| Formula | Case | Functional | Remark | Result |
|---|---|---|---|---|
| B4 ZnO | Ir dopant on a Zn site (Ir_{Zn}), charge +2, spin 1/2, about Cs symmetry, nucleus: O with 3 Zn at 2.01 to 2.03 Å and 1 Ir at 2.07 Å, 2.07 Å from the atom with the most spin | HSE | sensitive to the k-mesh; rough, as it's sensitive to the k-mesh | isotropic ¹⁷O hyperfine coupling a -1.19 MHz; axial ¹⁷O hyperfine coupling b (A∥ = a + 2b) -1.89 MHz |
| a-InGaZnO (In:Ga:Zn = 2:1:2) | In atom (bonded to 5 O; 3.98 Å from the defect) at an O vacancy holding two H (charge 0; as two H on metals; the missing O was bonded to 1 In, 1 Ga and 1 Zn; nearest metals Ga at 1.7 Å, Zn at 2.1 Å, In at 2.2 Å, Zn at 3.4 Å and Ga at 3.5 Å) | LAK on r2SCAN geometries | such values missed their lab check, which had only other elements; a learned potential made the glass | quadrupole coupling C_Q of ¹¹⁵In 211 MHz |